Calculated properties

CaOCl [C2/m], sheet, 3 layers | HSE06+D3 | electron affinity (EA) 3.26 eV
InBa2O3Cl(100) surface [P4/nmm, no. 129], film thickness 8.4 Å | vdW-DF | electron affinity (EA) 3.02 eV